Calculated properties

crystal	space group	method	result
Ta4V9	R-3m	DFT-r2SCAN	mean atomic volume 14.9 Å3/atom
YScMn2Si2	P4mm	DFT-r2SCAN	Si 3p orbital occupancy per atom 3.4; normalized first moment of the occupied Si 3p projected density of states about EF -2.88 eV
Ca2AgZn4Ge3 (calcium silver zinc germanide)	P-4m2	DFT-r2SCAN	formation energy -0.37 eV/atom
Tl2KBSe3	P2_1/m	DFT-HSE06	computed band-gap energy 1.53 eV